Computed values

When K2TeCl4 (I4/mmm) is calculated with HSE06, the lowest optical phonon at the zone centre (negative if imaginary) is 44.36 cm⁻¹.
When AlCuNi<sub>2</sub> (I4/mmm, no. 139) (+1% (001) biaxial strain) is calculated with mBEEF, the calculated band gap is 0.00 eV.
When O<sub>5</sub>Ta<sub>2</sub> (Cmmm, no. 65) (sheared by +5.4% between the [100] and [010] axes) is calculated with HSE06+BSE (remark: doubtful: the reference from which the result counts may be unsound), the binding energy of the lowest direct exciton is 0.660 eV.
We ran PET-OMat-S (machine-learned potential) on Ba5Se4Te (Immm) and found that its bulk modulus is 33 GPa.
We ran LDA on AsKSn (P3m1, no. 156) and found that its elastic constant C13 is 18.05 GPa, its elastic constant C33 is 41.69 GPa, its elastic constant C44 is 15.82 GPa, its Poisson's ratio (Hill average) is 0.264, its longitudinal speed of sound in a polycrystal is 3.565 km/s and its transverse speed of sound in a polycrystal is 2.018 km/s.
When WRh2Cu (I4/mmm) is calculated with r2SCAN+SOC, the formation energy is -0.16 eV/atom.
When STeV (P3m1, no. 156) is calculated with HSE06+D3(BJ) (remark: doubtful), the volume is 21.1 Å³/atom.
We ran HSE06 on β-MoB2 (R-3m) and found that its lowest optical phonon at the zone centre (negative if imaginary) is 199.7 cm⁻¹.
When LiNbO3-type ZnSnO3 (R3c) (+2% biaxial strain in the (11-20) plane) is calculated with PBEsol (remark: doubtful), the static dielectric constant is 17.9.
We ran PET-OMAD-S (machine-learned potential) on BeCu2GeSe4 (I-42m) and found that its elastic constant C44 is 47.31 GPa, its Poisson's ratio (Hill average) is 0.294, its longitudinal speed of sound in a polycrystal is 4.593 km/s, its transverse speed of sound in a polycrystal is 2.480 km/s and its elastic Debye temperature is 303.9 K.
We ran optB86b-vdW on B<sub>2</sub>BaS<sub>6</sub>Si (P1, no. 1) and found that its calculated band gap is 2.80 eV.
We ran PBEsol on CuP<sub>2</sub>Y (I-4m2, no. 119) (remark: without LO-TO splitting) and found that its highest zone-center phonon frequency is 436 cm-1.
We ran EAM (force field) on AgAl4 (R-3m) (remark: without LO-TO splitting) and found that its highest zone-center phonon frequency is 289 cm-1.
When SZn (P3m1, no. 156) (-0.5% (10-10) biaxial strain) is calculated with HSE06, the lattice constant c is 24.96 Å, the density is 4.075 g/cm³, the mean distance to the nearest neighbour is 2.344 Å, the shortest distance from S to its first shell of neighbours is 2.343 Å, the longest distance from S to its first shell of neighbours is 2.348 Å and the strain normal to the (10-10) plane is 0.405 %. As measured, unstrained SZn (wurtzite 2H, P63mc) has a density of 4.09 g/cm³ (X-ray density).
When ordered Mg<sub>0.75</sub>Hg<sub>0.25</sub>Se (P-43m, no. 215) is calculated with r²SCAN, the volume is 27.0 Å³/atom.
We ran r2SCAN+rVV10 on MoTlOCl4 (C2) and found that its lowest optical phonon at the zone centre (negative if imaginary) is 35.03 cm⁻¹.